compound, symmetry, functional, ΔH_f [eV per atom]
tetragonal Li2PbGeS4, "I-42m, tetragonal", DFT (PBE), -0.8
monoclinic ordered PbHf0.5Ti0.5O3, "Cm, monoclinic", HSE06 hybrid DFT, -2.5
tetragonal AuInSe2, "I-42m, tetragonal", r²SCAN+rVV10, -0.4
cubic sodium trifluoroberyllate (NaBeF3), "P213, cubic", r2SCAN meta-GGA, -3.2
Cs2LiLuF6, Fm-3m, r²SCAN+rVV10, -3.6
V2FeB6, R-3m, DFT (PBE), -0.6
tetragonal TbAu2Al2, "P4/nmm, tetragonal", r2SCAN meta-GGA, -0.8
orthorhombic CsHg2AlF6, "Imma, orthorhombic", r2SCAN meta-GGA, -2.7
SrCrO3, P4/mmm, r²SCAN+U, -2.6
Na4WO5, P-1, DFT (PBE), -2.0
MgCo2Sn, Fm-3m, r2SCAN meta-GGA, 0.0
Ba2LaNiO5, Ima2, r²SCAN+U, -2.6